Computed values

PBE+D3(BJ) predicts that a nanosheet of NbNBr (bilayer, 0° twist, Br atop Nb) has a density of states within about 0.2 eV of the Fermi level of 1.303 states/eV per atom and a binding energy of the two layers of 0.445 J/m².
PBE+D3(BJ) predicts that a nanosheet of Ge₂P₂Te (bilayer, one layer rotated by 180°, P directly above P) has a density of states within about 0.2 eV of the Fermi level of 0.246 states/eV per atom and a binding energy of the two layers of 1.214 J/m².
rev-vdW-DF2 gives a nanosheet of B₂CTe a density of states within about 0.2 eV of the Fermi level of 0.264 states/eV per atom.
PBE+D3(BJ) gives a nanosheet of niobium disulfide a density of states within about 0.2 eV of the Fermi level of 0.859 states/eV per atom.
SCAN predicts that a nanosheet of niobium diselenide (two monolayers in the same orientation, selenium above selenium) has a density of states within about 0.2 eV of the Fermi level of 0.857 states/eV per atom.
revPBE predicts that a sheet of VSSe (two layers, turned 180°, Se over Se) has a density of states within about 0.2 eV of the Fermi level of 0.491 states/eV per atom, a spin polarisation near the Fermi level of -2.18 % and a largest spin moment on one atom of 0.789 μB.
rVV10 predicts that a nanosheet of chromium diselenide (bilayer, one layer rotated by 180°, Se directly above Se) has a density of states within about 0.2 eV of the Fermi level of 0.783 states/eV per atom, a spin polarisation near the Fermi level of 80.96 %, a largest spin moment on one atom of 2.354 μB and a binding energy of the two layers of 0.331 J/m².
optB86b-vdW gives a nanosheet of tantalum disulfide (180°-twisted bilayer with S in the hollow position) a density of states within about 0.2 eV of the Fermi level of 0.745 states/eV per atom.
DFT (LDA) predicts that a nanosheet of titanium disulfide (two monolayers in the same orientation, sulfur above sulfur) has a density of states within about 0.2 eV of the Fermi level of 0.163 states/eV per atom.
rev-vdW-DF2 gives a nanosheet of gallium antimonide (bilayer, one layer rotated by 180°, Sb directly above Sb) a density of states within about 0.2 eV of the Fermi level of 0.411 states/eV per atom and a binding energy of the two layers of 0.397 J/m².
PBE+D3(BJ) predicts that a sheet of NbNI (two layers, parallel, I over I) has a density of states within about 0.2 eV of the Fermi level of 0.570 states/eV per atom and a binding energy of the two layers of 0.386 J/m².
DFT-PBE gives a nanosheet of iron(II) iodide (parallel-stacked bilayer with I directly above non-interfacial I) a density of states within about 0.2 eV of the Fermi level of 1.322 states/eV per atom, a spin polarisation near the Fermi level of -99.99 % and a largest spin moment on one atom of 3.286 μB.
DFT-PBEsol gives a sheet of HfTe2 (two layers, parallel, Te over a deeper Te) a density of states within about 0.2 eV of the Fermi level of 0.275 states/eV per atom.
PBE+D3(BJ) predicts that a nanosheet of HfSeTe (bilayer, 180° twist, Te on top of Hf) has a density of states within about 0.2 eV of the Fermi level of 0.221 states/eV per atom and a binding energy of the two layers of 0.395 J/m².
PBE+D3(BJ) gives a nanosheet of TiSSe (bilayer, one layer rotated by 180°, Se directly above Se) a density of states within about 0.2 eV of the Fermi level of 0.255 states/eV per atom and a binding energy of the two layers of 0.478 J/m².
optB86b-vdW gives a nanosheet of NbOS a density of states within about 0.2 eV of the Fermi level of 1.202 states/eV per atom.
rev-vdW-DF2 predicts that a sheet of ZrTe2 (two layers, parallel, Te over Te) has a density of states within about 0.2 eV of the Fermi level of 0.317 states/eV per atom.
SCAN gives a nanosheet of Ti₂Te₂P a density of states within about 0.2 eV of the Fermi level of 0.409 states/eV per atom.
DFT (LDA) predicts that a nanosheet of cobalt ditelluride (two monolayers in the same orientation, tellurium above tellurium) has a density of states within about 0.2 eV of the Fermi level of 0.654 states/eV per atom.
PBE+D3(BJ) gives a sheet of VS2 a density of states within about 0.2 eV of the Fermi level of 0.342 states/eV per atom, a spin polarisation near the Fermi level of -8.47 % and a largest spin moment on one atom of 0.868 μB.
PW91 predicts that a nanosheet of PtClBr (bilayer, one layer rotated by 180°, Br directly above Br) has a density of states within about 0.2 eV of the Fermi level of 1.883 states/eV per atom.
DFT (LDA) predicts that a nanosheet of GeGaSbTe₄ has a density of states within about 0.2 eV of the Fermi level of 0.557 states/eV per atom.
PBE+D3(BJ) gives a nanosheet of TaSSe a density of states within about 0.2 eV of the Fermi level of 0.796 states/eV per atom.
PBEsol+D3 gives a nanosheet of indium(III) telluride a density of states within about 0.2 eV of the Fermi level of 0.400 states/eV per atom.